[PBEsol] TiO2 in the rutile structure with Ge occupying 1 of the Ti sites in 8 formula units, (110) film clamped to the lattice of MoO2, space group Cm, the ideal rutile cell's axes a ≤ b (remark: not checked against measurements; for one orientation of the dopants): unit-cell dimension a = 4.731 angstrom, unit-cell edge length b = 4.731 angstrom, unit-cell dimension c = 2.773 angstrom, volume per f.u. = 31.01 Å3, maximum deviation of the cell angles from 90° = 2.5 degrees
[RPBE//r2SCAN+rVV10] Si(001)-(2×1):H at an in-plane strain of +1.5%, reaction C (second layer) + Si (top layer) → C (top layer) + Si (second layer) (direct exchange between the top two layers; the two bonded atoms swap places directly, with no adatom or vacancy to help), 2.44 nm² cell (remark: not checked against measurements): reaction energy = -0.57 eV
[r2SCAN] wurtzite BeO [P63mc], Cl migration by the interstitial mechanism, path: the lowest for long-range travel, charge -1 (remark: a rival form or path lies close; not checked against measurements): migration volume (positive if pressure raises the barrier) = 1.0 Å3, ∂Em/∂ε_biax in the (001) plane, tensile strain positive = -125 meV/%, (∂Em/∂ε)_min over orientations, uniaxial stress along [100], tension positive = -136 meV/%, upper limit over orientations of the slope of hopping barrier versus tensile strain, uniaxial loading along [100] = 57 meV/%
[transition-state theory on optB88-vdW//r2SCAN+rVV10] amorphous SiO2 with 4.1 OH per nm², reaction O-H* + Mo(cht)(CO)3 → O-Mo(CO)3(cht·H)* (Mo(cht)(CO)3 = tricarbonyl(cycloheptatriene)molybdenum) at a full inhibitor layer of butylphosphonic acid (bound by BuPO3H2 + OH* → PC4H10O3* + H2O; 3.4 per nm²), 1.45 nm² cell, gas at 10 Pa (remark: not checked against measurements; an unconfirmed saddle; one patch of a glass that a learned potential made; the product can fall back, so it assumes a further step that takes 1 s; the slab has a lower form; with estimated vibrations): log10(r_net / s⁻¹) per site at 150 °C, competing reactions neglected = -25.4, log10(r_net / s⁻¹) per site at 250 °C, competing reactions neglected = -23.2, log10(r_net / s⁻¹) per site at 350 °C, competing reactions neglected = -21.8
[r2SCAN+rVV10] Pt (111), bare, reaction Ru(tmm)(CO)3 → Ru(tmm)(CO)2* + CO* (Ru(tmm)(CO)3 = tricarbonyl(trimethylenemethane)ruthenium) at a full inhibitor layer of (dimethylamino)trimethylsilane (bound by SiMe3(NMe2) → SiC5H14N* + ½ H2; 1.8 per nm²), less one molecule per cell,, 1.67 nm² cell: Bader partial charge on the reacting Ru atom in the transition-state structure = 0.69 e, Bader partial charge on the reacting C atom in the transition-state structure = 1.03 e
[HSE06 on r2SCAN geometries] P-4m2 Si3Ge doped with 1.5×10²¹ cm⁻³ Bi (4.17% of the Si sites), ordered alloy, periodic array of neutral dopants, site beside 2 Si and 2 Ge, at the undoped r2SCAN lattice, site symmetry mm2, no spin-orbit coupling (remark: this method missed its lab check; another form is close in energy, and other methods may prefer it): calculated band gap change of the undoped host at the same electron concentration in a jellium background = -0.058 eV
[transition-state theory on r2SCAN+rVV10] bare Ru(0001), HfCl4 adsorbed on a full inhibitor layer of iodoethane (bound by EtI → C2H4* + I* + ½ H2; 2.5 per nm²), less one molecule per cell,, 1.57 nm² cell (remark: not checked against measurements; with estimated vibrations): Arrhenius activation energy Ea,des for desorption of the intact molecule, T = 250 °C = 2.73 eV, log10 of the prefactor of molecular desorption in s⁻¹ at 250 °C = 17.6, log10(k_des/s⁻¹) for molecular desorption at 150 °C = -15.0, log10(k_des/s⁻¹) for molecular desorption at 250 °C = -8.7, log10(k_des/s⁻¹) for molecular desorption at 350 °C = -4.5
[ωB97M-V//ωB97X-D3(BJ)] gaseous Cr(OH), name: hydroxochromium: Cr 4s contribution to the orbital occupied by the extra electron at the optimized anion geometry = 85 %, proportion of the added electron's orbital lying outside the occupied shells of the free atoms at the optimized anion geometry = 11 %, root-mean-square orbital radius r_rms of the excess electron (relaxed anion) = 2.7 angstrom
[transition-state theory on optB88-vdW//r2SCAN+rVV10] amorphous MoO3 with 4.1 OH/nm² (model of the native oxide on Mo), HfI4 adsorbed, 1.46 nm² cell, gas at 10 Pa (remark: not checked against measurements; includes a rearrangement of the surface; one patch of a glass that a learned potential made): log10 of the equilibrium fractional coverage of the molecular (non-dissociated) precursor state at 250 °C, ignoring its reactions = -0.7
[r2SCAN] low-density amorphous InGaZnO4 (5.53 g/cm³), O atom (bonded to 3 In and 1 Ga; 3.15 Å from the defect) at an O vacancy holding one H (charge +1; as H on metal; the missing O was bonded to 2 In and 1 Zn; nearest metals In at 2.1 Å, In at 2.1 Å, Zn at 2.7 Å, Zn at 3.6 Å and Zn at 3.6 Å) (remark: not checked against measurements; a learned potential made the glass; without the cell's charged background, about 0.2 eV higher per unit of positive charge; with the core hole its sign may differ): initial-state O 1s core-level shift (CLS) from the mean O binding energy in the defect-free film = 0.34 eV, defect-induced initial-state shift in the O 1s binding energy of the same atom = 0.11 eV
[r2SCAN] O interstitial in amorphous In-Ga-Zn-O (In:Ga:Zn = 1:1:4), at a site where it rests at charge 0 as a peroxide ion, with O bonded to Zn at 1.94 Å, Zn at 2.02 Å, Zn at 2.26 Å, and O bonded to In at 2.11 Å, In at 2.19 Å (remark: a learned potential made the glass; not checked against measurements, and a related check on crystals missed; the RPA puts such levels lower in energy; one site in one model): (2−/0) level's depth below the conduction band minimum = 0.59 eV
[PBE0-D3(BJ)//ωB97X-D3(BJ)] O-atom loss on electron ionization of gaseous Hf(O)H (products: HfH⁺ + O + 2 e⁻) (remark: not checked against measurements): thermochemical threshold at 0 K = 14.57 eV
[optB88-vdW//rev-vdW-DF2] reaction Cu(P(CH3)3)(acac)(g) + 3/2 [Al(N(CH3)2)3]2(g) + 7/2 H2(g) → CuAl2(s) + Al(N(CH3)2)2(acac)(g) + P(CH3)3(g) + 7 HN(CH3)2(g), acac: acetylacetonate (remark: this method missed its lab check, putting depositions too far uphill): ΔE_elec of reaction = 2.66 eV, free energy change of the reaction at 200 °C, 1 bar of each gas = 0.07 eV, free energy change of the reaction at 300 °C, 1 bar of each gas = -0.56 eV, free energy change of the reaction at 400 °C, 1 bar of each gas = -1.16 eV
[HSE06] wurtzite GaN with 8.33% Zn and 8.33% Sn on the cation sublattice, stress-free, one quasi-random Ga40Zn4Sn4N48 cell (remark: the same calculation in r2SCAN+rVV10 missed its lab check): εxx^∞ (x ⊥ c) = 5.30, high-frequency dielectric constant parallel to the c axis = 5.48
[r2SCAN-D4/SMD//B3LYP-D4 with 12 explicit outer waters] the aqueous equilibrium [Ga(H2O)6]³⁺ + C6H5N3 ⇌ [Ga(C6H5N3)(H2O)5]³⁺ + H2O, ligand, in any protonation state: benzotriazole (remark: the same calculation in ωB97M-V/SMD missed its lab check; the method's mean absolute error on like measurements is 1.9 log units): log10 of the complex formation constant at 25 °C = -1.9
[r2SCAN] Si dangling bond (backed by two N and one O) near the interface of SiO2 on Si3N4, 0.7 Å into the amorphous Si3N4 from interface 2, total charge 0, reaction: Si-H → bare Si + H on a nearby anion (remark: one path at one site in one model; more than one step, with one saddle converged; not checked against measurements): energy barrier from the initial state to the transition state = 2.34 eV, ETS − EFS = 1.68 eV